Task: estimate the mBJ result for AgLiCdSiS₄ [I4̄].
Answer: hole mass (harmonic mean over directions) 1.447 m_e

Q: What does MS2 give for BeZn₃S₄ [P4̄3m]?
A: The calculated band gap is 3.22 eV.

Task: estimate the r²SCAN result for In₅PN₂Sb₂ [C2/m] (remark: doubtful: it relaxed to a cell whose proportions differ from the given one's by over 8%).
Answer: density of states within about 0.2 eV of the Fermi level 0.244 states/eV per atom

Task: estimate the MS0 result for La₂AlGa [Amm2] (at the lattice parameters of La₂AlSi).
Answer: density of states within about 0.2 eV of the Fermi level 0.829 states/eV per atom and mean Fermi velocity 2.568 10⁵ m/s